Calculations on Be2PH in P2_1/c, no. 14 with r²SCAN-L yield a mean shielding of ³¹P of 687 ppm and a spread of ³¹P's shielding between its sites of 0 ppm.

Calculations on Be2PF in R-3m (element: P) with r²SCAN-L yield a mean shielding of ³¹P of 745 ppm and a spread of ³¹P's shielding between its sites of 0 ppm.